At the RPBE level, phosphorus at the sigma-3 (110) CSL twist boundary of body-centred cubic Mo (A = 0.84 nm² per solute) (remark: only its sign in r2SCAN was checked against measurements) shows a Rice-Wang change in the work of separation per solute atom (negative if embrittling) (solute left where the cleavage finds it) of -1.47 eV.
At the RPBE level, Cl substituting for Al at the coincidence interface of Al3Sc(111) with Ru(0001) (one solute atom per 0.87 nm², matched at 3:13 surface cells, rotated by 16.1°, Ru strained by 2.7% and 2.7%) (remark: the same calculation in r2SCAN missed its lab check; an idealized interface, with no sites tried inside the Ru; the two sides sheared, so it depends on the coverage; the conductor would break within itself first) shows a Rice-Wang change in the work of separation per solute atom (negative if embrittling) (solute on the Al3Sc fracture surface) of -2.24 eV.
At the GGA-PBEsol level, interstitial B at the coincidence interface of C54 TiSi2(001) with Ta-terminated WC-type TaN(0001) (1 solute per 1.38 nm², 7:19 surface-cell coincidence, twist 4.2°, TaN strain -1.2% and -1.8%, axes set so that a < b < c) (remark: the same calculation in r2SCAN missed its lab check; an idealized interface, with no sites tried inside the TaN; the conductor would break within itself first) shows a Rice-Wang change in the work of separation per solute atom (negative if embrittling) (solute on the TaN fracture surface) of 0.91 eV.
According to r²SCAN, hydrogen interstitial at the Σ5 (310)[001] symmetric tilt GB in RuAl (CsCl structure type) (A = 0.84 nm² per solute) (remark: not checked against measurements) has a Rice-Wang change in the work of separation per solute atom (negative if embrittling) (solute left where the cleavage finds it) of -0.64 eV, a change in the work of separation per area (solute left where the cleavage finds it) of -0.12 J/m² and a free-surface segregation energy from an interstitial site in bulk RuAl (negative if bound) (solute left where the cleavage finds it) of -1.10 eV.
According to r²SCAN, Ge-doped Σ7 (21-30)[0001] symmetric tilt grain boundary of hcp Ru (A = 0.61 nm² per solute) (remark: only its sign was checked against measurements; the host has moments that may be an artifact) has a Rice-Wang change in the work of separation per solute atom (negative if embrittling) (solute at its most stable site on either fracture surface) of -1.18 eV and a change in the work of separation per area (solute at its most stable site on either fracture surface) of -0.31 J/m².
According to GGA-PBEsol, F at the Σ9 (221)[1-10] symmetric tilt grain boundary in fcc Cu (one solute atom per 0.77 nm²) (remark: only its sign in r2SCAN was checked against measurements) has a Rice-Wang change in the work of separation per solute atom (negative if embrittling) (solute at its most stable site on either fracture surface) of -2.11 eV.
At the GGA-PBEsol level, W at the coincidence interface of Ir(111) with Ti-terminated TiN(111) (one solute atom per 1.02 nm², matched at 16:13 surface cells, rotated by 13.9°, TiN strained by 0.8% and 0.8%) (remark: the same calculation in r2SCAN missed its lab check; an idealized interface, with no sites tried inside the TiN; the conductor would break within itself first) shows a Rice-Wang change in the work of separation per solute atom (negative if embrittling) (solute on the Ir fracture surface) of -0.42 eV.
According to r²SCAN, B substituting for Si at the metastable form of the coincidence interface of C54 TiSi2(001) with N-terminated wurtzite AlN(000-1) (1 solute per 0.79 nm², 4:9 surface-cell coincidence, twist 0.1°, AlN strain 2.5% and 1.9%, axes set so that a < b < c) (remark: this method missed its lab check; an idealized interface, with no sites tried inside the AlN; the clean interface may be only metastable; the conductor would break within itself first; includes a transfer of charge that parted faces wouldn't have) has a Rice-Wang change in the work of separation per solute atom (negative if embrittling) (solute on the AlN fracture surface) of -2.84 eV and a change in the work of separation per area (solute on the AlN fracture surface) of -0.58 J/m².
At the RPBE level, Al (fcc) sigma-9 (221)[1-10] symmetric tilt boundary containing Cu (A = 0.96 nm² per solute) (remark: only its sign in r2SCAN was checked against measurements) shows a Rice-Wang change in the work of separation per solute atom (negative if embrittling) (solute left where the cleavage finds it) of 0.37 eV.
At the GGA-PBEsol level, interstitial B segregated to the NiAl(110)/3C-SiC(111) interface with Si termination of the SiC (areal solute density 1/1.16 nm⁻², commensurate 10:14 surface cells, θ = 10.9°, ε(SiC) = 1.4%, -0.6%) (remark: the same calculation in r2SCAN missed its lab check; an idealized interface, with no sites tried inside the SiC; a lower, rearranged form isn't counted; includes a transfer of charge that parted faces wouldn't have) shows a Rice-Wang change in the work of separation per solute atom (negative if embrittling) (solute on the SiC fracture surface) of -0.79 eV.
According to GGA-PBEsol, molybdenum segregated at the Ru(0001)∥Si-terminated 3C-SiC(111) coincidence interface (areal solute density 1/0.76 nm⁻², commensurate 4:3 surface cells, θ = 30°, ε(SiC) = 1.4%, 1.4%) (remark: the same calculation in r2SCAN missed its lab check; an idealized interface, with no sites tried inside the SiC; includes a transfer of charge that parted faces wouldn't have) has a Rice-Wang change in the work of separation per solute atom (negative if embrittling) (solute on the SiC fracture surface) of 1.96 eV.
At the r²SCAN level, B segregant at the N-terminated Mo(110)/TiN(111) coincidence interface (areal solute density 1/0.98 nm⁻², commensurate 14:13 surface cells, θ = 0.8°, ε(TiN) = 0.2%, -2.7%) (remark: this method missed its lab check; an idealized interface, with no sites tried inside the TiN; the fracture surfaces are metastable) shows a Rice-Wang change in the work of separation per solute atom (negative if embrittling) (solute on the TiN fracture surface) of -2.40 eV and a change in the work of separation per area (solute on the TiN fracture surface) of -0.39 J/m².
At the RPBE level, Sn segregant at the coincidence interface between Cu(111) and β-Si$_{3}$N$_{4}$(0001) (areal solute density 1/0.50 nm⁻², commensurate 9:1 surface cells, θ = 0°, ε(Si$_{3}$N$_{4}$) = -0.3%, -0.3%) (remark: the same calculation in r2SCAN missed its lab check; an idealized interface, with no sites tried inside the Si3N4; the conductor would break within itself first; the fracture surfaces are metastable) shows a Rice-Wang change in the work of separation per solute atom (negative if embrittling) (solute on the Cu fracture surface) of -0.83 eV.
According to RPBE, manganese at the coincidence-lattice interface of rhodium (111) with the titanium-terminated (111) face of TiN (areal solute density 1/1.00 nm⁻², commensurate 16:13 surface cells, θ = 13.9°, ε(TiN) = -0.4%, -0.4%) (remark: the same calculation in r2SCAN missed its lab check; an idealized interface, with no sites tried inside the TiN; the conductor would break within itself first) has a Rice-Wang change in the work of separation per solute atom (negative if embrittling) (solute on the Rh fracture surface) of -0.07 eV.
At the GGA-PBEsol level, oxygen at the [1-10] tilt Σ11 (113) symmetric coincidence-site-lattice grain boundary in FCC Ir (A = 0.86 nm² per solute) (remark: only its sign in r2SCAN was checked against measurements) shows a Rice-Wang change in the work of separation per solute atom (negative if embrittling) (solute left where the cleavage finds it) of -2.47 eV.
At the rev-vdW-DF2 level, interstitial N at the coincidence interface of Pnma NiSi(010) with two sheets of graphene (1 solute per 1.13 nm², 4:21 surface-cell coincidence, twist 12.6°, graphene strain 2.4% and 1%) (remark: the same calculation in r2SCAN missed its lab check; an idealized interface, with no sites tried inside the graphene) shows a Rice-Wang change in the work of separation per solute atom (negative if embrittling) (solute on the graphene fracture surface) of 5.19 eV.
According to RPBE, Sb replacing Si at the Σ11 (113)[1-10] STGB in fluorite-structure CoSi$_{2}$ (A = 0.94 nm² per solute) (remark: not checked against measurements; the fracture surfaces are metastable) has a Rice-Wang change in the work of separation per solute atom (negative if embrittling) (solute at its most stable site on either fracture surface) of -1.92 eV.
At the GGA-PBEsol level, aluminum substituted for nickel at the (101) twin boundary in MnP-structured NiSi (A = 1.01 nm² per solute) (remark: not checked against measurements; the fracture surfaces are metastable) shows a Rice-Wang change in the work of separation per solute atom (negative if embrittling) (solute left where the cleavage finds it) of -0.46 eV.
According to r²SCAN, Cl substituting for Ti at the coincidence interface of C54 TiSi2(001) with Ru(0001) (interface of 1:3 surface cells with one solute atom in each 0.79 nm², lattices rotated 29.9° relative to each other, Ru strain components 2% and 1.4%, shortest cell edge a and longest c) (remark: this method missed its lab check; an idealized interface, with no sites tried inside the Ru; the conductor would break within itself first) has a Rice-Wang change in the work of separation per solute atom (negative if embrittling) (solute on the TiSi2 fracture surface) of -5.77 eV and a change in the work of separation per area (solute on the TiSi2 fracture surface) of -1.18 J/m².
At the r²SCAN level, Pt at the coincidence interface of Cu(111) with Ru(0001) (one solute atom per 0.72 nm², matched at 13:12 surface cells, rotated by 16.1°, Ru strained by -2.7% and -2.7%) (remark: this method missed its lab check; an idealized interface, with no sites tried inside the Ru; the conductor would break within itself first) shows a Rice-Wang change in the work of separation per solute atom (negative if embrittling) (solute on the Cu fracture surface) of -0.21 eV and a change in the work of separation per area (solute on the Cu fracture surface) of -0.05 J/m².
According to r²SCAN, C segregant at the N-terminated Ru(0001)/TiN(111) coincidence interface (areal solute density 1/1.01 nm⁻², commensurate 16:13 surface cells, θ = 13.9°, ε(TiN) = 0.3%, 0.3%) (remark: this method missed its lab check; an idealized interface, with no sites tried inside the TiN) has a Rice-Wang change in the work of separation per solute atom (negative if embrittling) (solute on the Ru fracture surface) of -1.40 eV and a change in the work of separation per area (solute on the Ru fracture surface) of -0.22 J/m².
According to RPBE, manganese at the coincidence-lattice interface of copper (111) with the titanium-terminated (111) face of TiN (areal solute density 1/0.66 nm⁻², commensurate 4:3 surface cells, θ = 30°, ε(TiN) = -2.4%, -2.4%) (remark: the same calculation in r2SCAN missed its lab check; an idealized interface, with no sites tried inside the TiN; the conductor would break within itself first) has a Rice-Wang change in the work of separation per solute atom (negative if embrittling) (solute on the TiN fracture surface) of 0.39 eV.
According to GGA-PBEsol, arsenic substituted for silicon at the coincidence interface between silicon-terminated CoSi$_{2}$(111) and beta-Si$_{3}$N$_{4}$(0001) (areal solute density 1/0.49 nm⁻², commensurate 4:1 surface cells, θ = 0°, ε(Si$_{3}$N$_{4}$) = -1.2%, -1.2%) (remark: the same calculation in r2SCAN missed its lab check; an idealized interface, with no sites tried inside the Si3N4; the fracture surfaces are metastable) has a Rice-Wang change in the work of separation per solute atom (negative if embrittling) (solute on the CoSi2 fracture surface) of -1.26 eV.
At the r²SCAN level, Mn_Al at the Σ3 (111)[1-10] STGB in CsCl-type RhAl (A = 0.61 nm² per solute) (remark: not checked against measurements; the fracture surfaces are metastable) shows a Rice-Wang change in the work of separation per solute atom (negative if embrittling) (solute at its most stable site on either fracture surface) of -0.09 eV, a change in the work of separation per area (solute at its most stable site on either fracture surface) of -0.02 J/m² and a free-surface segregation energy from a substitutional site in bulk RhAl (negative if bound) (solute at its most stable site on either fracture surface) of -0.06 eV.